1. RaAlBO3F2 (space group #176): r2SCAN hull distance 0.0 meV atom⁻¹, crystal binding energy relative to isolated atoms 6.12 eV atom⁻¹, crystallographic density Dx 5.68 g/cm^3, heat of formation with spin-orbit effects included -3.422 eV atom⁻¹
2. Rb2TiSe3 (space group Cmcm): r2SCAN+rVV10 hull distance 0.0 meV atom⁻¹, crystal binding energy relative to isolated atoms 3.91 eV atom⁻¹, crystallographic density Dx 4.01 g/cm^3
3. Mn2CdCs3Cl9 (space group #164): r2SCAN+U+rVV10 shifted to the HSE06 gap photon energy at which the direct absorption coefficient reaches 1 μm⁻¹ 4.43 eV, theoretical absorption edge offset above Eg 0.33 eV, photon energy at which the direct absorption coefficient reaches 10 μm⁻¹ 5.13 eV, direct contribution to the absorption coefficient at 589 nm 0.00 per μm, maximum theoretical PV efficiency for a 0.5-micrometer-thick absorber (direct absorption only) 0.0 %
4. AmVP2O8 (space group #12): r2SCAN+U shifted to the HSE06 gap theoretical absorption edge offset above Eg 0.03 eV, photon energy at which the direct absorption coefficient reaches 10 μm⁻¹ 5.83 eV, direct contribution to the absorption coefficient at 589 nm 0.00 per μm, maximum theoretical PV efficiency for a 0.5-micrometer-thick absorber (direct absorption only) 5.2 %